Simulation summary

- CF4 adsorbate on hydroxylated hexagonal wurtzite ZnO(10-10) with surface densities of 3.0 nm⁻² terminal OH, 3.0 nm⁻² bridging OH and 3.0 nm⁻² H2O, coverage 0.75 per nm², intact: HSE06-D3//r²SCAN+rVV10 (remark: not checked against measurements) adsorption energy E_ads (negative = exothermic) -0.19 eV
- Ca-Zr co-doped h-BN-like GaN (4.17% Ca, 4.17% Zr of cation sites), constrained to be planar, stress-free, one quasi-random Ga44Ca2Zr2N48 cell: r²SCAN+rVV10 (remark: not checked against measurements) lattice constant a 3.352 angstrom, unit-cell parameter c 4.688 angstrom
- C2H2* dissociation to 2 CH* on the Si termination of NiSi2(111): optB88-vdW//rev-vdW-DF2 (remark: the same calculation in rev-vdW-DF2 missed its lab check; a much lower path may exist) activation barrier relative to the adsorbed reactant 2.05 eV, saddle-point energy with respect to the gaseous reactant 0.19 eV
- amorphous InGaZnO4 of low density (5.24 g/cm³), O atom (bonded to 1 In and 3 Zn; 2.88 Å from the defect) at interstitial H (charge -1; as H on metal; nearest metals Zn at 1.6 Å, Zn at 1.7 Å, In at 3.3 Å, Zn at 3.4 Å and Zn at 3.4 Å): r2SCAN meta-GGA (remark: not checked against measurements; a learned potential made the glass; usually not the lowest form at this charge; without the cell's charged background, about 0.2 eV higher per unit of positive charge; with the core hole its sign may differ) ΔEB(O 1s, initial state) with respect to the pristine-film O average 0.22 eV, O 1s binding energy shift without final-state effects, relative to the same atom in the absence of the defect -0.04 eV